At the WC level, RuPtCoAl3 (P4mm, tetragonal) (+3% biaxial strain in the (001) plane) shows a total magnetic moment per atom of 0.05 Bohr magnetons per atom.